Calculated properties

When polar orthorhombic (Pca21) HfO2 with Ca on 9.38% of the cation sites and compensating vacancies on 4.69% of the O sites (stress-free, one quasi-random Hf29Ca3O61 cell) is calculated with HSE06 on r2SCAN+rVV10 geometries (remark: not checked against measurements; the polar phase is strongly distorted; a more distorted form of the stress-free polar phase is lower), the calculated electronic band gap (counting any defect levels) is 5.58 eV.

When the gas-phase reaction Hf(NEtMe)4 → Hf(NHMe)(NEtMe)3 + C2H4 is calculated with transition-state theory on PBE0-D3(BJ) (remark: not checked against measurements), the base-10 logarithm of the high-pressure limiting rate constant (in s⁻¹) at 200 °C is -17.0, the base-10 logarithm of the high-pressure limiting rate constant (in s⁻¹) at 300 °C is -11.8 and the base-10 logarithm of the high-pressure limiting rate constant (in s⁻¹) at 400 °C is -8.1.

When the gas-phase dissociative ionization e⁻ + Y(SH)2 → Y(SH) + SH⁺ + 2 e⁻ is calculated with r2SCAN-D4//ωB97X-D3(BJ) (remark: not checked against measurements), the minimum energy thermochemically required for the reaction at 0 K is 14.32 eV.

When the reaction Ir(Cp)* → Ir(cyclo[CCHCHCHCH])* + H* on Al/Ir-terminated IrAl(110) is calculated with RPBE//rev-vdW-DF2 (remark: this method puts whole depositions too far uphill), the reaction energy with each species adsorbed separately is 0.43 eV.

When the gas-phase reaction V(OiPr)4 → V(OH)(OiPr)3 + propene is calculated with PBE0-D3(BJ), the imaginary frequency of the transition state (absolute value) is 1475 1/cm, the breaking C-H bond length in the transition state is 1.259 Å, the breaking O-C bond length in the transition state is 2.209 Å and the internuclear distance of the partially formed O-H bond in the activated complex is 1.435 Å.

We ran ωB97X-D3(BJ) on the gas-phase abstraction SiH2I2 + H → SiH2I + HI and found that its 298 K reaction entropy at 1 bar is 49.1 J/(mol K) and its ΔZPE_rxn is 6.2 kJ mol⁻¹.

We ran HSE06-D3//r2SCAN+rVV10 on Co(CO)₃(NO)/α-Al₂O₃(0001) (clean surface) (adsorbed as the whole molecule, 0.73 per square nanometre) (remark: not checked against measurements; a bond of the surface opens) and found that its ΔE_ads (negative means binding) is -1.23 eV.

We ran r2SCAN+rVV10 on Ca adatom on free-standing single-layer 1H-MoS₂ with a 21.8° tilt boundary of 5- and 7-fold rings containing S-S bonds (at its adsorption site) (remark: the spin state depends on the k-mesh) and found that its site-projected moment of Ca (Hirshfeld scheme) is 0.00 μ_B and its M_tot is 2 μ_B.

We ran r2SCAN on r2SCAN+rVV10 geometries on the adsorbed product of the step O-H* + Zr(NMe2)4 → O-Zr(NMe2)3* + HNMe2 on hydroxylated (1̄11) surface of monoclinic HfO₂ with 2.3 terminal and 2.3 bridging OH groups per nm² (surface concentration Γ = 0.76 nm⁻²) (remark: the product may have lower forms) and found that its adsorption-induced vacuum level shift ΔE_vac (relative to the surface without adsorbate) is -0.63 eV.

When the polar Pca2₁ phase of Hf₀.₅Zr₀.₅O₂ with 12.5 cat.% Sc and compensating vacancies on 3.12% of O sites (unstressed, one Hf₁₄Zr₁₄Sc₄O₆₂ SQS, uniform polarization inversion, SA-type oxygen displacement across the cation planes, Pbcm structure on the path) is calculated with PBEsol (remark: the same calculation in r2SCAN+rVV10 missed its lab check; real films switch at far lower fields), the intrinsic coercive field for forward switching, from the steepest slope of the energy path is 18.9 MV/cm and the intrinsic coercive field for backward switching, from the steepest slope of the energy path is 19.6 MV/cm.

When an interstitial phosphorus impurity just beneath the (111) face of iridium (1.7 P nm⁻², minimum-energy site for 2.15 Å ≤ depth ≤ 4.3 Å) is calculated with BEEF-vdW on rescaled rev-vdW-DF2 geometries (remark: the same calculation in rev-vdW-DF2 missed its lab check on pure metals; a host atom moved far off its site), the energy of absorption per P atom from PH₃ gas with release of 3/2 H₂ gas (negative if exothermic) is 2.33 eV and the energy with respect to surface-adsorbed P is 4.52 eV.

When diffusion of Pd through the fcc Au lattice is calculated with PBEsol (remark: the same calculation in r2SCAN missed its lab check), the relative stability of substitutional Pd (energy above the lowest-energy Pd state there) is 0.00 eV and the E(Pd_Au + V_Au pair) − E(most stable Pd state there) is 0.63 eV.

We ran r2SCAN on an O atom (bonded to 3 Ga; 2.72 Å from the defect) at an O vacancy holding one H (charge +1; as H on metal; the missing O was bonded to 2 Ga and 2 Zn; nearest metals Ga at 1.8 Å, Zn at 2.1 Å, Ga at 2.4 Å, Zn at 2.6 Å and Ga at 3.4 Å) in amorphous Ga-Zn-O with Ga:Zn = 2:1 (remark: such values missed their lab check; a learned potential made the glass) and found that its electric quadrupole coupling constant C_Q of the O-17 nucleus is 5.74 MHz and its electric field gradient asymmetry parameter is 0.28.

We ran r2SCAN with spin–orbit coupling on AgLi₂Sn₂ (I4₁/amd, #141) (after r2SCAN structural relaxation) and found that its Fermi velocity averaged over the Fermi surface is 8.83 ×10⁵ m/s.

When a recoiling Ge atom in Ge (Fd3̄m, #227) (single 51.4 eV recoil along [-0.04 -0.73 1] in a 144-atom cell at 0 K, 4-fold Ge coordination, launched 35° from the vector to a bonded neighbour, initial line of flight passing 0.6 Å from the Ge atom 4.0 Å ahead) is calculated with r2SCAN molecular dynamics, the kinetic energy of the primary knock-on atom at 59.18 fs is 5.08 eV, the kinetic energy of the primary knock-on atom at 88.95 fs is 3.97 eV, the kinetic energy of the primary knock-on atom at 134.08 fs is 0.31 eV, the kinetic energy of the primary knock-on atom at 201.88 fs is 0.11 eV, the kinetic energy of the primary knock-on atom at 298.81 fs is 0.20 eV and the kinetic energy of the primary knock-on atom at 446.33 fs is 0.79 eV.

We ran scalar-relativistic r2SCAN on a pair of neutral H and Mg atoms in vacuum (pair potential normalized to the Coulomb repulsion of the bare nuclei, lowest electronic state obtained) (remark: not checked against measurements) and found that its interatomic screening function at 0.25 Å separation is 0.289, its interatomic screening function at 0.3 Å separation is 0.234, its interatomic screening function at 0.35 Å separation is 0.194, its interatomic screening function at 0.4 Å separation is 0.165, its interatomic screening function at 0.45 Å separation is 0.143 and its interatomic screening function at 0.5 Å separation is 0.126.